| Formula | System | Method | Remark | Result |
|---|---|---|---|---|
| substrate-free Hf0.5Zr0.5O2 film with a thickness of 6 cation layers, cut parallel to the (001) plane of the polar Pca21 crystal | polar c axis, alternating Hf and Zr planes, 1×2 supercell, 1 F⁻ adsorbed on the positive surface and 1 O replaced by F on the negative surface per 53 Å² cell | HSE06 on r2SCAN+rVV10 geometries | not checked against measurements; includes the effect of the field from its faces' net charge; rough, as the bare film leaves this phase | energy change from the bare film (per pair of charges put on the faces, taking up HF and giving off H2O, negative if favorable) -0.532 eV |
| substrate-free ZrO2 film with a thickness of 8 cation layers, cut parallel to the (011) plane of the polar Pca21 crystal | polar axis along c, N-for-O substitution on the positive face and H⁺ adsorption on the negative face, 1 of each per 38 Å² cell | HSE06 on r2SCAN+rVV10 geometries | not checked against measurements; rough, as the bare film leaves this phase | energy change from the bare film (per pair of charges put on the faces, taking up NH3 and giving off H2O, negative if favorable) 2.416 eV |